With WC, we obtain for a neutral C vacancy in Ti2NbCN2 in P3m1 (24-atom cell) a density of states within about 0.4 eV of the Fermi energy of 0.435 states/eV per atom.
With GFN1-xTB (tight binding), we obtain for zirconium niobium molybdenum sulfide (ZrNbMo2S8) in P3m1 (remark: doubtful: it relaxed to a cell whose proportions differ from the given one's by over 8%) a density of states within about 0.4 eV of the Fermi energy of 0.356 states/eV per atom.
Calculations on lanthanum scandium germanide (La3ScGe3) in P-6m2 with PBE yield a density of states within about 0.4 eV of the Fermi energy of 0.637 states/eV per atom.
With TPSS, we obtain for substitutional oxygen on the nitrogen site (O_N) (next to 3 Cr and 3 W) in tungsten molybdenum chromium nitride (W2MoCrN4) in P-3m1 (with 6.25% oxygen) (remark: doubtful) a density of states within about 0.4 eV of the Fermi energy of 0.515 states/eV per atom.
Calculations on substitutional hafnium on the zirconium site (Hf_Zr) in zirconium bromide (ZrBr3) in P63/mcm (substitution level 1/6) with SCAN yield a density of states within about 0.4 eV of the Fermi energy of 0.229 states/eV per atom.
With SCAN, we obtain for substitutional niobium on the titanium site (Nb_Ti) (site 1 of 3) in Ti5Al2C3 MAX phase (with 20% niobium) a density of states within about 0.4 eV of the Fermi energy of 0.342 states/eV per atom.
With r²SCAN, we obtain for substitutional cadmium on the copper site (Cd_Cu) in calcium copper phosphide (CaCuP) in P63/mmc (with 12.5% cadmium) (remark: doubtful) a density of states within about 0.4 eV of the Fermi energy of 0.206 states/eV per atom.
Calculations on iridium platinum oxide (IrPtO4) in Cmmm with LDA yield a density of states within about 0.4 eV of the Fermi energy of 0.553 states/eV per atom.
With PW91, we obtain for a neutral vacancy on the tungsten sublattice (V_W) (next to 1 Ge and 9 Si) in W3GeSi5 in Fmm2 (27-atom simulation cell) a density of states within about 0.4 eV of the Fermi energy of 0.174 states/eV per atom.
With r2SCAN+SOC, we obtain for neutral niobium on the hafnium site (Nb_Hf) in hafnium niobium nitride (HfNbN2) in Pmma (32-atom simulation cell) a density of states within about 0.4 eV of the Fermi energy of 0.366 states/eV per atom.
With rev-vdW-DF2, we obtain for neutral hafnium on the tantalum site (Hf_Ta) in hafnium tantalum carbide (HfTaC2) in P4/mmm (32-atom simulation cell) a density of states within about 0.4 eV of the Fermi energy of 0.222 states/eV per atom.
With LDA, we obtain for Hf3Zr2CN4 in Cm a density of states within about 0.4 eV of the Fermi energy of 0.274 states/eV per atom.
Calculations on TaNbW2Se3S5 in Pm with rev-vdW-DF2 yield a density of states within about 0.4 eV of the Fermi energy of 0.350 states/eV per atom.
With WC, we obtain for Hf2ZrAl intermetallic in Pmm2 a density of states within about 0.4 eV of the Fermi energy of 0.920 states/eV per atom.
Calculations on a neutral vacancy on the cesium sublattice (V_Cs) in cesium copper fluoride (Cs2CuF6) in Fm-3m (36-atom simulation cell) with SCAN (remark: doubtful) yield a density of states within about 0.4 eV of the Fermi energy of 0.307 states/eV per atom and a near-E_F spin polarization of 97.99 %.
With PBE, we obtain for ordered PtGe0.25Si0.75 in Pm a density of states within about 0.4 eV of the Fermi energy of 0.266 states/eV per atom.
With PBE, we obtain for TiAl intermetallic in P-6m2 a density of states within about 0.4 eV of the Fermi energy of 1.099 states/eV per atom.
Calculations on a neutral vacancy on the nitrogen sublattice (V_N) (next to 2 Ta and 4 W) in tantalum tungsten nitride (TaWN2) in Imm2 (32-atom simulation cell) with PBE yield a density of states within about 0.4 eV of the Fermi energy of 0.306 states/eV per atom.
With PBE, we obtain for a zirconium substitutional (Zr_Ta) in alpha-Ta (substitution level 1/32) a density of states within about 0.4 eV of the Fermi energy of 1.270 states/eV per atom.
Calculations on ZrTi3N4 in Pm-3m with optB88-vdW yield a density of states within about 0.4 eV of the Fermi energy of 0.443 states/eV per atom.
Calculations on P substituting for C (site 2 of 5) in Ta2Si3C5 in Cm (1 in 15) with PBE yield a density of states within about 0.4 eV of the Fermi energy of 0.232 states/eV per atom.
With r²SCAN, we obtain for CaAg intermetallic in Cmcm a density of states within about 0.4 eV of the Fermi energy of 0.521 states/eV per atom.
With PBE, we obtain for Br substituting for S in Hf2S in P63/mmc (1 in 8) a density of states within about 0.4 eV of the Fermi energy of 0.501 states/eV per atom.
Calculations on Ni substituting for Pd in Co3Pd in Pmm2 (1 in 8) with LDA yield a density of states within about 0.4 eV of the Fermi energy of 0.943 states/eV per atom, a near-E_F spin polarization of -54.00 %, a total spin magnetic moment of the cell of 42.61 μ_B and a maximum spin magnetic moment on a single atom of 1.725 μ_B.